Computed values

When Zn2Hg2S3Se [No. 25] (uniaxial [100] strain of +0.8%) is calculated with SevenNet-l3i5+D3(BJ) (machine-learned potential), the E_strain is 0.238 meV/atom and the stress along the uniaxial loading direction (positive for tension) is 0.396 GPa. We ran r2SCAN+rVV10 on TaMnSi [P-62m] and found that its electronic DOS in a window of about ±0.2 eV centered on the Fermi energy is 0.842 states/eV per atom, its spin polarisation in the vicinity of the Fermi level is -54.63 % and its maximum site-projected spin moment is 2.390 μ_B. We ran revPBE on Sr2HfMoN4 [C2/m] and found that its electronic DOS in a window of about ±0.2 eV centered on the Fermi energy is 0.502 states/eV per atom. When C5Si7 [P3m1] (at 1.5 GPa) is calculated with PBE+D3(BJ), the electronic DOS in a window of about ±0.4 eV centered on the Fermi energy is 0.180 states/eV per atom. When W2Mo5N7 [P-6m2] (-0.75% biaxial strain in the (0001) plane) is calculated with GGA-PBE, the lattice strain perpendicular to the (0001) planes is 0.506 %. When CoNiGeSi [No. 99] (biaxially strained by +3% in the (100) plane, cell otherwise fixed) is calculated with PET-OMat-S (machine-learned potential), the E_strain is 22.71 meV/atom and the direction-averaged in-plane stress σ_ip (positive for tension) is 9.240 GPa. When Sc2TaBiN4 [No. 187] (uniaxial [1-100] strain of +1.5%) is calculated with PET-OMAD-S (machine-learned potential), the E_strain is 2.871 meV/atom and the stress along the uniaxial loading direction (positive for tension) is 4.966 GPa. We ran GGA-PBE on Si6CGe5 [P3m1] and found that its lattice parameter along the a axis is 3.846 Å, its lattice constant c is 18.88 Å, its volumetric mass density is 3.733 g/cm³, its mean nearest-neighbour distance is 2.296 Å, its shortest bond length from Si to its first coordination sphere is 1.908 Å and its longest Si–neighbour distance in the first coordination sphere is 2.423 Å. When diamond cubic Si is calculated with GW (G₀W₀@PBE), the theoretical minimum vertical band gap is 3.178 eV. When it is measured, the smallest direct gap is 3.4 eV (300 K). We ran GGA-PBEsol on In2Al3NP4 [No. 8] and found that its theoretical minimum vertical band gap is 0.712 eV. We ran r²SCAN on LaAgO3 [No. 167] (initial space group R3c) and found that its volumetric mass density is 7.268 g/cm³, its mean nearest-neighbour distance is 2.165 Å, its lattice parameter along the a axis is 5.879 Å, its lattice constant c is 13.50 Å and its minimum Ag–neighbor distance d_min is 2.112 Å. We ran r2SCAN+D3(BJ) on rock-salt HgO [No. 225] (remark: doubtful) and found that its electronic DOS in a window of about ±0.2 eV centered on the Fermi energy is 0.211 states/eV per atom and its E − E(Pnma) is 122.0 meV/atom. When PtZn2 [No. 225] is calculated with PET-OMat-S (machine-learned potential), the Voigt–Reuss–Hill shear modulus is 15.58 GPa, the Young's modulus (Voigt–Reuss–Hill average) is 44.34 GPa, the elastic tensor component C11 is 114.4 GPa, the elastic tensor component C12 is 86.80 GPa and the elastic tensor component C44 is 16.88 GPa. We ran GGA-PBEsol on Mg3Se2Te [No. 156] (-1.5% equibiaxial strain in (0001)) and found that its lattice strain perpendicular to the (0001) planes is 1.489 %. We ran PET-OMAD-S (machine-learned potential) on TaTi3Si8 [Pmm2] and found that its mean atomic volume is 14.1 Å³ per atom. When half-Heusler ThPtSn is calculated with SCAN (remark: doubtful), the harmonic mean of the directional hole effective masses is 0.708 m_0. When Ta2W3VC6 [Cm] is calculated with GGA-PBEsol, the volumetric mass density is 13.72 g/cm³, the mean nearest-neighbour distance is 2.178 Å, the lattice parameter along the a axis is 5.853 Å, the b is 5.633 Å, the lattice constant c is 7.750 Å and the β (conventional cell) is 100.9 degrees. When Sc2MnSiN4 [P-6m2] is calculated with GGA-PBE, the volumetric mass density is 4.030 g/cm³, the mean nearest-neighbour distance is 1.985 Å, the lattice parameter along the a axis is 3.549 Å, the lattice constant c is 8.649 Å and the avg. NN distance at the Mn site (3 neighbors) is 2.049 Å. When C5Si9 [No. 160] is calculated with MACE-MPA-0 (machine-learned potential), the elastic tensor component C44 is 64.18 GPa, the VRH Poisson's ratio is 0.296, the empirically predicted hardness H_V is 10.34 GPa, the longitudinal sound speed in the polycrystalline material is 8.876 km s⁻¹, the isotropic aggregate V_S is 4.776 km s⁻¹ and the elastic Debye temperature θ_D is 686.5 K. We ran MACE-MPA-0 (machine-learned potential) on HfTi2VO8 [No. 3] (+1.6% equibiaxial strain in (010)) and found that its E_strain is 5.865 meV/atom and its direction-averaged in-plane stress σ_ip (positive for tension) is 5.327 GPa. When Li3SrInTe4 [No. 215] is calculated with GGA-PBE, the bulk modulus B_0 is 27 GPa. We ran HSE06@PBE on AlBN2 [No. 26] and found that its theoretical energy band gap is 5.47 eV. We ran GGA-PBEsol on K3Br2I [No. 139] and found that its volumetric mass density is 2.938 g/cm³, its mean nearest-neighbour distance is 3.286 Å, its lattice parameter along the a axis is 4.765 Å, its lattice constant c is 20.11 Å and its avg. NN distance at the K site (6 neighbors) is 3.364 Å. When Sr2HfTiO6 [No. 123] is calculated with GGA-PBEsol (remark: doubtful), the harmonic mean of the directional hole effective masses is 1.204 m_0.